Simulation summary

[PBEsol] sanguite (KCuCl3), (001) surface plane, slab thickness = 8.6 Å (remark: not the ground state): mean NN distance = 2.351 Å, film thickness t from the outermost nuclear positions = 8.540 Å, minimum distance between any two atoms = 2.110 Å